First-principles data

With r²SCAN, we obtain for the (101) surface of Ga2SbP (I-42d) (Sb-terminated, with Ga beneath, from the bulk band edges) an ionization potential of 4.6 eV.
Calculations on the (11-2) surface of WCaF5 (C2/c) (terminated by 2 F, with F beneath, from the bulk band edges) with r2SCAN+U yield an ionization potential of 5.8 eV.
Calculations on the (11-1) surface of Sr3Ta2O8 (C2/c) (ending in Sr (out of SrO) over O (out of SrO) and O, from the bulk band edges) with HSE06 yield an ionization potential of 5.7 eV.
Calculations on the (100) surface of Cr2NiCuO8 (C2/m) (O-terminated, with O and Cr beneath, from the bulk band edges) with r2SCAN+U yield an ionization potential of 7.6 eV.
With r²SCAN, we obtain for the (110) surface of Ba2Lu2O5 (Ima2) (ending in half a plane of Lu over BaO, from the bulk band edges) an ionization potential of 3.0 eV.
Calculations on the (102) surface of Sn4Se3S (Pm) (Se-terminated, with Se and 2 Sn beneath, from the bulk band edges) with HSE06 yield an ionization potential of 5.1 eV.
Calculations on the (112) surface of HgAg2GeTe4 (I-4) (Te-terminated, with Ag2HgGe beneath, from the bulk band edges) with r2SCAN+rVV10 yield an ionization potential of 5.8 eV.
Calculations on the (001) surface of SrCo2(PO4)2 (P-1) (ending in Sr over O, from the bulk band edges) with r2SCAN+U yield an ionization potential of 4.6 eV.
Calculations on the (100) surface of double perovskite TaYBa2O6 (Fm-3m) (YTaO4-terminated, with O beneath, from the bulk band edges) with r²SCAN yield an ionization potential of 5.5 eV.
Calculations on the (102) surface of Pb2CuO4H4Cl2 (P4mm) (terminated by 2 H, with Cl beneath, from the bulk band edges) with HSE06 yield an ionization potential of 6.8 eV.
With r2SCAN+rVV10, we obtain for the (10-10) surface of CdMg4Te5 (P3m1) (Mg5Te5-terminated, with Mg3Cd2Te5 beneath, from the bulk band edges) an ionization potential of 5.8 eV.
With r2SCAN+rVV10, we obtain for the (011) surface of ScPS4 (P-1) (S-terminated, with S, P and Sc beneath, from the bulk band edges) an ionization potential of 6.8 eV.
With r²SCAN, we obtain for the (102) surface of SrNiC2 (Amm2) (ending in 2 C over Sr, from the bulk band edges) an ionization potential of 2.7 eV.
Calculations on the (001) surface of Tb2Si2O7 (P-1) (O-terminated, with O, O and Si beneath, from the bulk band edges) with HSE06 (remark: 4f levels left out) yield an ionization potential of 8.1 eV.
With HSE06, we obtain for the (10-10) surface of CaCO3 (P321) (O-terminated, with CaCO beneath, from the bulk band edges) an ionization potential of 8.3 eV.
With HSE06, we obtain for the (001) surface of Sr2Ni(SeO3)3 (P-1) (ending in O over Se, O, O and O, from the bulk band edges) an ionization potential of 7.7 eV.
With HSE06, we obtain for the (11-20) surface of MnCN2 (R-3m) (MnCN2-terminated, with MnCN2 beneath, from the bulk band edges) an ionization potential of 5.1 eV.
Calculations on the (110) surface of GaAgSeS (I212121) (Se-terminated, with AgGa beneath, from the bulk band edges) with HSE06 yield an ionization potential of 6.3 eV.
Calculations on the (01-18) surface of SrAl2O7B2 (R-3c) (O-terminated, with Al beneath, from the bulk band edges) with HSE06 yield an ionization potential of 8.3 eV.
With HSE06, we obtain for the (010) surface of SrZnNi(PO4)2 (P-1) (ending in Zn over O, O, O, P and O, from the bulk band edges) an ionization potential of 8.0 eV.
With HSE06, we obtain for the (100) surface of monoclinic NiP2 (P-terminated, with Ni beneath, from the bulk band edges) an ionization potential of 5.7 eV.
With HSE06, we obtain for the (100) surface of monoclinic CoAs2 (As-terminated, with Co beneath, from the bulk band edges) an ionization potential of 5.4 eV.
Calculations on the (210) surface of NaCl-type BaSe (BaSe-terminated, with BaSe beneath, from the bulk band edges) with HSE06 yield an ionization potential of 4.9 eV. Experiment gives BaSe (cubic, Fm-3m) an ionisation energy of 4.7 eV (298 K, photoelectric threshold).
Calculations on the (110) surface of pseudowollastonite-type SrGeO3 (terminated by a half-occupied layer of SrO2, with O beneath, from the bulk band edges) with r²SCAN yield an ionization potential of 6.2 eV.